compound; system; method; remark; result
gaseous HfF2(NH3); name: amminedifluorohafnium; r2SCAN-D4//ωB97X-D3(BJ); the spin-orbit correction may lower a closed shell slightly too much; triplet energy relative to the singlet (without ZPE) 0.39 eV
a-InZnO (In:Zn = 1:3); "O atom (bonded to 1 In and 3 Zn; 3.97 Å from the defect) at interstitial H (charge +1; as a hydroxyl; nearest metals Zn at 2.4 Å, Zn at 2.4 Å, Zn at 2.5 Å, Zn at 2.9 Å and Zn at 2.9 Å)"; HSE06 on r2SCAN geometries; "such values missed their lab check; a learned potential made the glass"; oxygen-17 quadrupolar coupling C_Q 1.52 MHz
β-Si3N4; N monovacancy neighboring a Si monovacancy, nitrogen site having 3 silicon neighbours, mean distance 1.73 Å, excess of spin-up over spin-down worth 1 μB at charge 0 and 0 μB at charge -1, charge -1 relaxed to a metastable form; r²SCAN; such values missed their lab check; "structural relaxation energy of the q = 0 state from the atomic positions of the q = -1 state 0.55 eV; HR factor, q = 0, starting at the q = -1 geometry 9.0; effective vibrational quantum ħΩ at charge 0 along the generalized coordinate Q between charge states 0 and -1 46 meV; structural relaxation energy of the q = -1 state from the atomic positions of the q = 0 state 0.70 eV; HR factor, q = -1, starting at the q = 0 geometry 11; effective vibrational quantum ħΩ at charge -1 along the generalized coordinate Q between charge states 0 and -1 54 meV"
an adlayer of atomic C on Ru(10-11); 0.93 nm² cell; RPBE//rev-vdW-DF2; lies above a mixture of thinner and denser layers in rev-vdW-DF2; E_f per adsorbate at 9.7 nm⁻² (average, referenced to CH4(g) and H2(g)) 1.85 eV
anatase TiO2 with 1 Al for Ti and 1 Sb for Ti in 8 formula units; lowest arrangement found, stress-free, space group P-42m, the ideal anatase cell's axes a ≤ b; PBEsol; the same calculation in PBEsol on the r2SCAN+rVV10 structure missed its lab check; "optical dielectric constant ε_opt (E ∥ a) 5.98; electronic dielectric constant ε∞ along b 5.98; clamped-ion dielectric constant in the c direction 5.59"
Co substitutional at the Mo site of freestanding single-layer 2H-MoSe2; -; HSE06; "a hybrid suits the metal reservoir poorly; a lower bound, as the guest's own compounds aren't counted; not checked against measurements"; "E_f(q = 0), Mo-rich, μ_Co = μ(hcp Co) 3.80 eV; E_f(q = 0), Se-rich, μ_Co = μ(hcp Co) 1.49 eV"
ZnO (space group P63mc) doped with 1.2×10²¹ cm⁻³ Sb (2.78% of the Zn sublattice); regular array of uncharged dopant atoms, r2SCAN-optimized cell of the undoped host, site point group 3m; r²SCAN; "not checked against measurements; another form is close in energy, and other methods may prefer it"; SOC correction to EF − EC in a rigid-band model of the pristine host at equal electron density 0.001 eV
silicon (100)-(2×1) surface in which every dimer carries one OH group and one hydrogen atom (OH always on the same side of the row); "reaction O-[C3H9Si]* + Ru(EtCp)2 → O-Ru(EtCp)* + [C3H9Si]EtCp (Ru(EtCp)2 = bis(ethylcyclopentadienyl)ruthenium) at a full inhibitor layer of (dimethylamino)trimethylsilane (bound by SiMe3(NMe2) + H* → SiC3H9* + C2H7N; 3.4 per nm²), surface cell area 1.18 nm², p = 10 Pa"; transition-state theory on ωB97M-V//r2SCAN+rVV10; "not checked against measurements; crowded by its periodic images; from a constrained structure, not a true saddle; the final products' energy is unknown; with estimated vibrations"; "log10 of net reaction events per site per second at 150 °C, disregarding competing reactions -75.7; log10 of net reaction events per site per second at 250 °C, disregarding competing reactions -61.9; log10 of net reaction events per site per second at 350 °C, disregarding competing reactions -52.5"
V_O defect in amorphous InGaZnO4 generated with a cooling rate of 270 K/ps; site-averaged; HISS; "a learned potential made the glass; not checked against measurements"; lowest single-step vacancy migration energy, charge state +2 0.70 eV
bond-breaking step that turns adsorbed CNH into adsorbed CN plus hydrogen adatom on Al/Co-terminated CoAl(110); -; harmonic transition-state theory on optB88-vdW//rev-vdW-DF2; the same calculation in rev-vdW-DF2 missed its lab check on barriers; "log10 of the forward rate coefficient in s⁻¹ at 200 °C 8.0; log10 of the forward rate coefficient in s⁻¹ at 300 °C 8.9; log10 of the forward rate coefficient in s⁻¹ at 400 °C 9.6; log10 of the reverse rate constant in s⁻¹ at 300 °C, per site at unit coverages 3.9"
Mo(110) with one threefold-site O atom per two top-layer Mo atoms (2×1 periodicity); Ru atom (bonded to 7 C) of intact adsorbed tricarbonyl(1,3-cyclohexadiene)ruthenium, coverage 0.89 × 10¹⁴ cm⁻²; PBEsol ΔSCF on r2SCAN+rVV10 geometries; "not checked against measurements; at best metastable, as a reacted form is lower; less sure for a transition metal in a compound"; core-level Ru 3d5/2 binding-energy shift (relative to Ru bonded to 7 C in gaseous Ru(chd)(CO)3, after adding the adsorbate-free surface's work function) -1.48 eV
the gas-phase dissociation AsH(NMe2) → As(NMe2) + H; -; B2GP-PLYP-D3(BJ)//ωB97X-D3(BJ); "not checked against measurements; a ground state's spin is unsure"; bond cleavage energy at 0 K 2.84 eV
wurtzite Al0.75Sc0.25N with 8.33% In on the cation sublattice; 0 GPa, Al32Sc12In4N48 quasirandom supercell, single configuration; r2SCAN+rVV10; -; "mean Z* of N normal to the c axis -2.72 e; mean Z*33 of N (3 ∥ c) -2.87 e"
SiO2(101) surface (α-cristobalite) bearing 4.9 OH/nm² as single silanols; "reaction O-Si(SiCl3)Cl2* + H2O + H2O → O-Si(SiCl3)Cl(OH)* + HCl + H2O (co-reactant's ligand exchange; following O-H* + Si2Cl6 → O-Si(SiCl3)Cl2* + HCl; the grafted Si is bonded to one O of the surface; SiCl3 = trichlorosilyl), 1.63 nm² slab cell"; rev-vdW-DF2//r2SCAN+rVV10; r2SCAN+rVV10 missed its lab check on barriers; "activation energy with respect to the adsorbed reactant 0.64 eV; ΔE‡ measured from the infinitely separated reactants -0.48 eV; reverse reaction barrier relative to the adsorbed product state 0.20 eV; overall energy barrier including desorption (largest rise from any state to a later one) 1.19 eV"
CH2N(CH2)CHCH adsorbed on Ni-terminated δ-Ni2Si(100) (axes b < a < c); -; optB88-vdW//rev-vdW-DF2; the same calculation in rev-vdW-DF2 missed its lab check; energy of formation from CH4(g), NH3(g) and H2(g) 4.60 eV
an isolated pair of neutral Ni and Hg atoms; lowest electronic state found, classical scattering by the repulsive part of the potential, by centre-of-mass energy; scalar-relativistic MP2; "not checked against measurements; less sure, as one determinant describes the pair poorly; far from CCSD(T), as second order isn't enough"; "σm at 100 eV 4.61 Å²; σm at 300 eV 2.94 Å²"
capacitor stack at 0 V (film: wurtzite GaN (0001), both electrodes: N-terminated WN (0001)); 8 cation layers, NiAs-type WN pseudomorphic to the film, single ferroelectric domain, abrupt junctions; LDA on r2SCAN+rVV10 geometries; "the same calculation in r2SCAN+rVV10 missed its lab check; an electrode reconstructed; includes any change in the interface's bonding"; Φn(P away from electrode) − Φn(P toward electrode) -0.06 eV
H⁻ production by DEA to gas-phase GeHI with GeI as the neutral fragment; -; B2GP-PLYP-D3(BJ)//ωB97X-D3(BJ); not checked against measurements; minimum energy thermochemically required for the reaction at 0 K 2.15 eV
gas-phase dissociative electron attachment e⁻ + GeCl3(NHtBu) → GeCl2(NHtBu) + Cl⁻; -; PBE0-D3(BJ)//ωB97X-D3(BJ); not checked against measurements; minimum energy thermochemically required for the reaction at 0 K 0.25 eV
ferroelectric o-phase (Pca21) Hf0.5Zr0.5O2 (111) layer between two grounded N-terminated MoN (0001) contacts; 6 cation planes thick, ordered alloy, NiAs-type MoN strained to fit the film, abrupt single-domain model, polarization counted from cubic fluorite, at the interface that the polarization points toward; r2SCAN+rVV10; "not checked against measurements; the electrode is strained by up to 5.4%; an electrode reconstructed"; "areal density of contacts between zirconium in the film and nitrogen in the electrode 8.8 per nm²; shortest contact distance between film Zr and electrode N atoms 2.33 Å; avg. contact length, film Zr to electrode N 2.55 Å; areal density of contacts between zirconium in the film and molybdenum in the electrode 6.6 per nm²; shortest contact distance between film Zr and electrode Mo atoms 3.40 Å; avg. contact length, film Zr to electrode Mo 3.66 Å"
baddeleyite-type HfO2; Si incorporated on the Hf sublattice neighboring N at an interstitial site, charge state +3; r²SCAN; -; "avg. Bader charge (2 O sites, 1.9 Å from defect center) -0.82 e; O QTAIM charge (single atom, 2.0 Å from the defect centre, lower-valued of 2 site types there) -1.49 e; partial charge q from Bader analysis of one O atom 2.0 Å away from the defect center, the higher in signed value of 2 types there -0.81 e; avg. Bader charge (2 O sites, 2.1 Å from defect center) -1.48 e; atoms-in-molecules (AIM) charge of one oxygen atom 2.2 Å from the defect's center -1.48 e; avg. Bader charge (2 Hf sites, 3.4 Å from defect center) 2.66 e"
amorphous TiO2 surface with an OH density of 4.1 nm⁻²; "reaction Ru(tmm)(CO)3 → Ru(tmm)(CO)2* + CO (Ru(tmm)(CO)3 = tricarbonyl(trimethylenemethane)ruthenium) at a full inhibitor layer of bis(dimethylamino)dimethylsilane (bound by SiMe2(NMe2)2 + H* → SiC4H12N* + C2H7N; 2.0 per nm²), surface cell area 1.46 nm², p = 10 Pa"; transition-state theory on r2SCAN+rVV10; "not checked against measurements; one patch of a glass that a learned potential made; with estimated vibrations"; "log10 k_des (k_des in s⁻¹) for the gaseous product at 250 °C 11.4; log10 of the reactive sticking probability at 250 °C -17.9"
cubic diamond (C); substitutional Ni, charge state +1, 1 unpaired electron; HSE06; "rough, as its spin state depends on the k-points; rough, as a distortion around the defect is nearly unstable"; "on-site IFC of Ni (softest axis) 28.3 eV/Å²; on-site IFC of Ni (intermediate axis) 28.3 eV/Å²; on-site force constant of Ni along the stiffest direction 41.7 eV/Å²"
HfF2(NH3) + F channel of gas-phase HfF3(NH3) dissociation; -; ωB97M-V//ωB97X-D3(BJ); "not checked against measurements; the spin-orbit correction may lower a closed shell slightly too much"; bond cleavage energy at 0 K 6.62 eV